Simulation summary

We ran rVV10 on ClF3Pt2Te2 (space group P1) and found that its average nearest-neighbor distance for fluorine atoms is 2.135 Å.
We ran r2SCAN on AlCaCl2F4In (space group C2) and found that its average nearest-neighbor distance for fluorine atoms is 1.786 Å and its average nearest-neighbor distance for chlorine atoms is 2.418 Å.
We ran r2SCAN on RaSnCl5F (space group Cm) and found that its average nearest-neighbor distance for fluorine atoms is 1.997 Å and its average nearest-neighbor distance for chlorine atoms is 2.445 Å.